{"formula": "wurtzite-type AlN with lutetium substituted on 33.3% of the cation sites", "case": "(0001) film, -2% biaxial strain, one Al32Lu16N48 SQS", "xc": "r²SCAN", "remark": "not checked against measurements", "lattice constant a [Å]": 3.249, "lattice parameter c [Å]": 5.232}
{"formula": "gaseous In(SiH3)3", "xc": "PBE0-D3(BJ)", "magnitude of the dipole moment [D]": 0.05, "energy of the highest occupied molecular orbital [eV]": -7.05, "calculated HOMO-LUMO separation [eV]": 4.51, "vibrational zero-point energy [kJ/mol]": 188.9, "standard molar entropy at 298 K [J/(mol K)]": 435, "harmonic wavenumber of the strongest infrared band [cm-1]": 829}
{"formula": "the aqueous cleavage of the Si-O bond of Si(OPO(OH)2)(OSiH3)2-OSiH3 (a cluster model of SiO2) by water (helped by H3PO4)", "case": "3 further explicit waters, etchant at 1 mol/L, an alternative to the lowest path found, associative path", "xc": "ωB97M-V/SMD//B3LYP-D4", "remark": "this method missed its lab check", "ΔG‡(25 °C, largest rise from reactants or any earlier minimum) [kJ/mol]": 46.3}
{"formula": "isolated Cu atom on TiN(111) precovered with 1 ML of NH at the next-layer N positions", "xc": "rev-vdW-DF2", "remark": "the same calculation in r2SCAN+rVV10 missed its lab check on barriers; an idealized termination", "activation energy for adatom hopping along the easiest direction [eV]": 0.634}
{"formula": "gas-phase reaction ReCl3 → ReCl2 + Cl", "xc": "ωB97M-V//PBE0-D3(BJ)", "remark": "a ground state's spin is unsure", "BDE at 298 K [kJ/mol]": 316.8, "reaction Gibbs energy, Δ_rG, at T = 298 K and p = 1 bar [kJ/mol]": 285, "reaction Gibbs energy, Δ_rG, at T = 500 K and p = 1 bar [kJ/mol]": 263, "reaction Gibbs energy, Δ_rG, at T = 700 K and p = 1 bar [kJ/mol]": 241}
{"formula": "hydroxylated anatase TiO2(001), with 4.7 terminal OH per nm²", "case": "C atom (in C2F3O2; bonded to 2 O and C) of the adsorbed product of the step OH* + CF3COOH → O2CCF3* + H2O, coverage 0.78 per nm²", "xc": "r2SCAN ΔSCF on r2SCAN+rVV10 geometries", "remark": "its lab check passed, but had no case like this; the real surface's full reconstruction is left out; the product may have lower forms; less sure, as electrons probably drifted into a level that the hole pulls down", "E_B(C 1s) (adsorbate-free surface E_vac = 0, calibrated to one experimental line) [eV]": 294.55}
{"formula": "H-covered 4H-SiC(0001) with one adatom bound to each topmost Si", "case": "etch step (*C)3SiH + H2O(g) → (*C)2SiH(OH) + *CH (H2O breaking the Si-C back bond), 0.98 nm² slab model", "xc": "r2SCAN+rVV10", "remark": "on the hexagonally stacked one of this polytype's two terraces", "calculated pre-reaction bandgap of the thin slab with surface states [eV]": 2.84, "calculated gap between the highest occupied and lowest unoccupied levels of the thin slab at the TS, including surface states [eV]": 2.78, "calculated band gap of the thin slab with adsorbed products, including surface states [eV]": 2.79}
{"formula": "amorphous InGaZnO4 of low density (5.24 g/cm³)", "case": "Zn atom (neighbours O at 1.89, 1.97, 1.97 and 2.05 Å; nearest metal Zn at 2.77 Å), defect-free, quenched sample 1", "xc": "r2SCAN ΔSCF", "remark": "not checked against measurements; a learned potential made the glass", "core-electron binding energy shift ΔCEBE of Zn 2p from the Zn mean in the defect-free film [eV]": 0.12}
{"formula": "amorphous InGaO_x (In/Ga = 3/1)", "case": "Ga atom (bonded to 4 O; 3.51 Å from the defect) at an O vacancy (charge +2; the missing O was bonded to 3 In; nearest metals In at 2.3 Å, In at 2.5 Å, In at 2.6 Å, In at 2.6 Å and Ga at 3.5 Å)", "xc": "r²SCAN", "remark": "such values missed their lab check; a learned potential made the glass", "quadrupole interaction constant C_Q of the ⁷¹Ga nucleus [MHz]": -17.6, "electric field gradient asymmetry parameter": 0.62}
{"formula": "low quartz (SiO2)", "case": "Ge(Si) center, total spin moment of 0 μB in the 0 charge state and 1 μB in the -1 charge state", "xc": "HISS + one-dimensional multiphonon theory with HSE06 coupling", "remark": "the same atoms are lower as another defect; one vibration describes it poorly; from an extrapolated curve; such values missed their lab check badly, and real capture can be far faster", "direct MPE electron capture cross section at 300 K (initial charge 0) [cm²]": 1.7e-20}
{"formula": "HfAl", "sg": "Cmcm", "case": "interstitial Al, in an open site, not as a dumbbell, lowest such form found", "xc": "r2SCAN + dilute-defect thermodynamics", "remark": "not checked against measurements", "effective formation energy at 300 °C in the stoichiometric crystal [eV]": 3.28, "E_f^eff (300 °C, 0.2 at.% excess Al) [eV]": 2.61, "E_f^eff (300 °C, 0.2 at.% excess Hf) [eV]": 3.95}
{"formula": "clean RuAl(110) slab", "case": "O atom (bonded to H and C, and to Ru of the surface) of intact adsorbed CF3COOH, adsorbed at a surface density of 1.00 × 10¹⁴ per cm²", "xc": "r2SCAN+rVV10", "internuclear distance of the oxygen-hydrogen bond [Å]": 0.97, "internuclear distance of the oxygen-carbon bond [Å]": 1.43, "d(O–Ru_surf) [Å]": 2.25, "height along the surface normal, measured from the adsorbate-free slab's topmost heavy atom [Å]": 2.2}
{"formula": "the gas-phase dissociation CH3CF3 → CH3CF2 + F", "case": "parent molecule: 1,1,1-trifluoroethane", "xc": "r2SCAN-D4//ωB97X-D3(BJ)", "remark": "not checked against measurements", "bond strength (BDE, 0 K) [eV]": 5.28}
{"formula": "pair of neutral B and Tl atoms in vacuum", "case": "lowest-energy state found, ratio of the interatomic potential to the unscreened nuclear repulsion", "xc": "scalar-relativistic r2SCAN", "remark": "not checked against measurements; lacks spin-orbit coupling, which matters here", "V(r)/[Z₁Z₂e²/(4πε₀r)] at a separation of 1.4 Å": 0.00199, "V(r)/[Z₁Z₂e²/(4πε₀r)] at a separation of 1.5 Å": 0.00119, "V(r)/[Z₁Z₂e²/(4πε₀r)] at a separation of 1.6 Å": 0.000602, "V(r)/[Z₁Z₂e²/(4πε₀r)] at a separation of 1.8 Å": -0.000146, "V(r)/[Z₁Z₂e²/(4πε₀r)] at a separation of 2 Å": -0.000517}
{"formula": "reaction Mo((CH3)3CN)2(N(CH3)2)(NH2)* → Mo((CH3)3CN)2(N(CH3)2)(NH)* + H* on Mo/N-terminated β-Mo2N(001)", "xc": "harmonic transition-state theory on optB88-vdW//rev-vdW-DF2", "remark": "the same calculation in rev-vdW-DF2 missed its lab check on barriers; the program warned about an electronic state", "decadic logarithm of the forward rate coefficient in s⁻¹ at 200 °C": -0.4, "decadic logarithm of the forward rate coefficient in s⁻¹ at 300 °C": 2.0, "decadic logarithm of the forward rate coefficient in s⁻¹ at 400 °C": 3.7, "log10 of the reverse rate coefficient in s⁻¹ per surface site at 300 °C, for unit coverages of the reacting species": 2.5}
{"formula": "wurtzite GaN", "case": "W(i) diffusion, path: the lowest for long-range travel within one plane, charge +3", "xc": "HSE", "remark": "the supercell may bias an open shell's anisotropy; not checked against measurements", "lowest principal component of the activation elastic dipole tensor, transition state minus the orientation average of the ground state (positive if the crystal expands) [eV]": -6.0, "intermediate principal value of the saddle-point elastic dipole tensor relative to the orientation-averaged ground state (positive = expansive) [eV]": 2.4, "largest principal value of the saddle-point elastic dipole tensor relative to the orientationally averaged ground-state dipole tensor (positive for lattice expansion) [eV]": 9.6}
{"formula": "gas-phase reaction Zr(nPr)(OMe)3 → Zr(OMe)3 + nPr", "xc": "ωB97M(2)//PBE0-D3(BJ)", "remark": "not checked against measurements", "BDE at 298 K [kJ/mol]": 278.1}
{"formula": "fragmentation of adsorbed SiI3CH2CHCH2 into CH2CHCH2 and SiI3 adspecies on Si-terminated CoSi2(111)", "xc": "rev-vdW-DF2", "remark": "this method missed its lab check", "activation energy (E_a) relative to the adsorbed reactant state [eV]": 1.17, "energy of the activated complex relative to the reactant in the gas phase [eV]": 0.23}
{"formula": "diamond-cubic Ge", "sg": "Fd-3m", "case": "interstitial Ge, at the measured lattice, charge 0, atom: Ge with 7 Ge at 2.43 to 3.02 Å, part of the defect", "xc": "PBEsol ΔSCF on r2SCAN geometries", "remark": "such values missed their lab check; one k-point can split like atoms by about 0.3 eV", "Ge 2p BE shift vs. pristine crystal [eV]": -0.25}
{"formula": "amorphous phase of In-Ga-Zn-O with 5:1:3 cation stoichiometry", "case": "Zn atom (neighbours O at 1.90, 1.93 and 2.00 Å; nearest metal Zn at 2.94 Å; 2.0 Å from the defect) at an O vacancy (charge +1; the missing O was bonded to 1 Ga and 2 Zn; nearest metals Ga at 1.8 Å, Zn at 2.0 Å, Zn at 2.2 Å, In at 2.9 Å and Ga at 3.4 Å)", "xc": "r²SCAN", "remark": "a learned potential made the glass; this form is never the stable one in HSE06", "local s spin magnetization inside the PAW sphere [electrons]": 0.024, "on-site p spin magnetisation within the PAW radius [electrons]": 0.032, "d-orbital spin population in the atom's PAW sphere [electrons]": 0.007}
{"formula": "sublimation Rh2(C8H10F3N2)4(s) → Rh2(C8H10F3N2)4(g) (C8H10F3N2 has SMILES CC(C)(C)c1cc(C(F)(F)F)[n-]n1)", "case": "I41/a molecular crystal, primitive cell of 2 formula units, disorder represented by an ordered model", "xc": "PBE0-D4//rev-vdW-DF2", "remark": "the same calculation in rev-vdW-DF2 missed its lab check on differences between like compounds", "static sublimation energy without vibrational contributions [kJ/mol]": 154.7, "molar enthalpy of sublimation at T = 298 K, taken as the electronic sublimation energy minus 2RT [kJ/mol]": 149.8, "D4 contribution to ΔE_sub (static) [kJ/mol]": 177.0}
{"formula": "gas-phase reaction e + BH(OH)2 → B(OH)2 + H⁺ + 2e", "xc": "PBE0-D3(BJ)//ωB97X-D3(BJ)", "remark": "not checked against measurements", "E_th (thermochemical, 0 K) [eV]": 17.96}
{"formula": "2H-WS2", "sg": "P63/mmc", "case": "B on S's site, in the growth that favours it most, with chemical potentials relative to the elements of -0.2 eV for B and -1.02 eV for S", "xc": "r2SCAN+rVV10 with HSE06 band edges", "remark": "the defect may not keep this charge in a larger cell; not checked against measurements", "formation energy in the +1 charge state with the Fermi level at the valence band maximum [eV]": 3.95}
{"formula": "C", "sg": "Fd-3m", "case": "C(i) center, ground-state configuration in each charge state", "xc": "HSE", "remark": "the spin is unsure", "relaxation volume of the defect with charge 0 [Å³]": 10.5, "(dE_f/dε_∥)_min over orientations, (001) biaxial strain, tension positive, q = 0 [meV/%]": -720, "max. slope of formation energy vs. (001) biaxial tensile strain across orientational variants of the defect, charge 0 [meV/%]": -185, "strain sensitivity of the defect formation energy under [110] uniaxial tensile stress, signed minimum over orientations (q = 0) [meV/%]": -357, "dE_f/dε for uniaxial stress ∥ [110] (ε > 0 in tension, q = 0, max. over orientations) [meV/%]": -92}